DFT results

DFT-PBEsol run on MoO6W (space group P4mm, #99) (remark: doubtful) finished: shortest distance from O to its first shell of neighbours = 1.717 Å
PBE+D3(BJ) run on O5TaV (space group P2_1/m, #11) finished: shortest distance from O to its first shell of neighbours = 1.583 Å, longest distance from O to its first shell of neighbours = 2.112 Å